First-principles data

hybrid DFT (HSE06) run on Si, pair made of substitutional Au and substitutional Ga, charge 0, spin 1, about C3v symmetry, nucleus: Si with 3 Si at 2.34 to 2.37 Å and 1 Ga at 2.39 Å, 4.01 Å from the atom with the most spin, mean of 3 alike (remark: the ground state is unsure; the isotropic part lacks core polarization) finished: ²⁹Si isotropic hf coupling (A_xx + A_yy + A_zz)/3 = -6.51 MHz, silicon-29 dipolar hyperfine coupling constant (A∥ − A_iso)/2 = -1.94 MHz
DD-RSH-CAM run on Al8SbAs7 (#216), Cl interstitial, atomically ordered alloy (remark: a lower state may be missing; this method missed its lab check) finished: (1−/1+) thermodynamic transition level above the valence band edge = 0.74 eV, (1−/1+) thermodynamic transition level below the conduction band edge = 1.04 eV